Computed values

CoAgAs4 in P21/c | PET-OMat-S (machine-learned potential) | E_form -0.01 eV/atom
NbTaN2 in No. 174 | PET-OMat-S (machine-learned potential) | E_form -1.12 eV/atom
4Hb-TaSe2 in P63/mmc | LDA (remark: doubtful: it includes the strain energy of another functional's geometry) | E_form -0.83 eV/atom
Cu8O2SeS in No. 216 | PBEsol | E_form -0.14 eV/atom
AuIn4 in Ccce | PET-OMat-S (machine-learned potential) | E_form -0.13 eV/atom
ZrTiN2 in P-6m2 | PBE | E_form -1.62 eV/atom
MoNbS4 in No. 12 | LDA | E_form -1.23 eV/atom
As4S3Se3 in No. 8 | PBE+D3(BJ) | E_form -0.17 eV/atom